Computed values

Q: What does r2SCAN+rVV10 give for AuPSe [Pca2₁]?
A: The energy of exfoliation is 26.8 meV/Å², the exfoliation energy is 148 meV/atom and the ionisation energy of the monolayer is 5.46 eV.

Q: What does r2SCAN+rVV10 give for NbBSe [R3̄m]?
A: The energy of exfoliation is 25.6 meV/Å², the exfoliation energy is 39 meV/atom, the single-layer electronic density of states at the Fermi energy is 0.21 per eV per atom, the monolayer WF is 5.16 eV and the layer thickness between outermost atomic planes is 6.69 angstrom.